| Compound | Symmetry | Method | Interband ε2 (3 eV) | Interband ε2 (5 eV) |
|---|---|---|---|---|
| TiLaP2 | #166 | r2SCAN meta-GGA | 12 | 8.8 |
| AgPd2S4 | Fd-3m | r2SCAN meta-GGA | 13 | 3.2 |